Calculated properties

| formula | space group | system | functional | remark | result | observed |
|---|---|---|---|---|---|---|
| tetragonal Ga2CuIr2FeTi2 | P-4m2, tetragonal | - | DFT (PBEsol) | - | elastic stiffness coefficient c33 254.6 GPa; elastic stiffness coefficient c44 117.1 GPa; VRH Poisson's ratio 0.351; isotropic aggregate VP 5.221 km s⁻¹; aggregate shear-wave velocity VS 2.502 km s⁻¹; Debye temperature from elastic wave velocities 352.7 K | - |
| orthorhombic GaAl3Ti2Lu | Fmm2, orthorhombic | - | OFR2 | - | volume 17 Å³/atom | - |
| rhombohedral SnFeLa2 | R3m, rhombohedral | - | LDA (VWN) | not the ground state | average DOS within approximately ±0.2 eV of the Fermi level 1.660 states/eV per atom; ⟨vF⟩ 1.331 10⁵ m/s; electron spin polarization in an energy window around EF -43.60 %; maximum spin magnetic moment on a single atom 1.957 μB | - |
| monoclinic TaHfCa2N4 | P2/m, monoclinic | - | r2SCAN+rVV10 | - | E_f -1.7 eV atom⁻¹ | - |
| D022 VNi3 | I4/mmm | +1.5% biaxial strain in the (001) plane | AM05 | - | average DOS within approximately ±0.2 eV of the Fermi level 0.644 states/eV per atom; ⟨vF⟩ 2.742 10⁵ m/s; E_strain 5.569 meV atom⁻¹; average in-plane normal stress (+ tensile, − compressive) 4.995 GPa | - |
| tetragonal Fe2CaS4 | I4/m, tetragonal | - | r2SCAN meta-GGA | - | total magnetic moment per atom 0.0 μ_B/atom | - |
| hexagonal CoRuTa | P63/mmc, hexagonal | ε = +3% along [0001], all other strain components zero | HSE06 hybrid DFT | - | wavenumber of the lowest-lying optical phonon at the Brillouin zone centre (negative if imaginary) 97.23 1/cm | - |
| CaZnSn | F-43m | - | DFT (PBEsol) | - | wavenumber of the lowest-lying optical phonon at the Brillouin zone centre (negative if imaginary) 153.0 1/cm; dimensionless electron–phonon coupling λel-ph 0.123; electron MFP at 300 K 20.48 nm | - |
| rhombohedral AlNaS2 | R-3m, rhombohedral | - | DFT (PBEsol) | doubtful | one-third of the trace of the high-frequency dielectric tensor 5.697; static refractive index n(0) averaged over directions 2.387 | - |
| Sr2NiCu | R3m | - | DFT (PBEsol) | - | elastic stiffness coefficient c33 33.83 GPa; elastic stiffness coefficient c44 5.46 GPa; ħω_p (directional average) 3.851 eV; free-carrier plasma energy in the ab plane 3.891 eV; ⟨ρλ⟩ (orientational average) 15.72 10⁻¹⁶ Ω m²; ab-plane ρ × λ 14.57 10⁻¹⁶ Ω m² | - |
| hexagonal SnCo3CaGe | P-6m2, hexagonal | at the lattice parameters of CaRh3SnGe | HSE06 hybrid DFT | - | average DOS within approximately ±0.2 eV of the Fermi level 0.452 states/eV per atom; maximum spin magnetic moment on a single atom 2.003 μB | - |
| tetragonal LiNaTe | P4/nmm, tetragonal | - | r2SCAN meta-GGA | - | electron effective mass 0.46 m₀ | - |
| monoclinic YK2SbTe4 | P2/m, monoclinic | - | PET-OMat-S (machine-learned potential) | - | E_f -1.0 eV atom⁻¹ | - |
| monoclinic Cd3MgSeSTe2 | Pm, monoclinic | - | DFT (PBEsol) | without LO-TO splitting | top zone-centre optical mode 304 1/cm | - |
| Au | I4/mmm | - | DFT-LDA | doubtful: it relaxed to a cell whose proportions differ from the given one's by over 8% | average DOS within approximately ±0.4 eV of the Fermi level 0.268 states/eV per atom; ħω_p (directional average) 9.383 eV; ⟨ρλ⟩ (orientational average) 8.098 10⁻¹⁶ Ω m² | Au (Fm-3m): plasma energy 8.9 eV (Drude fit with constant interband permittivity) |
| tetragonal AlSb | P42/mnm, tetragonal | at the lattice parameters of GaSb | evGW0@r2SCAN | - | theoretical direct band gap 1.801 eV | AlSb (F-43m): smallest direct gap 2.22 eV (single crystal, 300 K, p-type, electroreflectance) |